First-principles data

When Mn3Fe2Pt [P3m1] is calculated with PBEsol (remark: not the ground state; doubtful), the bulk modulus is 224 GPa.
We ran PET-OMAD-S (machine-learned potential) on Pt3AuCd4 [No. 123] and found that its bulk modulus is 143 GPa.
When Ti2BAs [No. 63] is calculated with PET-OMAD-S (machine-learned potential), the bulk modulus is 124 GPa.
When Ag2IrI6 [No. 148] is calculated with LDA, the bulk modulus is 31 GPa.
We ran r2SCAN on PtNiAl2 [No. 225] and found that its bulk modulus is 194 GPa.
When Cu3Au-type Ni3Pt is calculated with r2SCAN, the bulk modulus is 226 GPa.
When 3R-CaSi2 is calculated with LDA, the bulk modulus is 68 GPa.
We ran PET-OMat-S (machine-learned potential) on Cr3W6Ta2 [No. 12] and found that its bulk modulus is 252 GPa.